DFT results

Sc3TiTa (Pnma) | r²SCAN | bulk modulus: 76 GPa
MgPo2 (Pnnm) | r²SCAN | bulk modulus: 35 GPa
Cd2OSe (I-42d) | r²SCAN | bulk modulus: 75 GPa
MgCo2S4 (Fd-3m) | r²SCAN | bulk modulus: 107 GPa
ScPt6In (Fm-3m) | r²SCAN | bulk modulus: 219 GPa
LiBeN (P4/nmm) | r²SCAN+rVV10 | bulk modulus: 135 GPa
Co2Si3Se3 (R-3) | r²SCAN+rVV10 | bulk modulus: 121 GPa
IrOs2O6 (P42/mnm) | PBEsol | bulk modulus: 305 GPa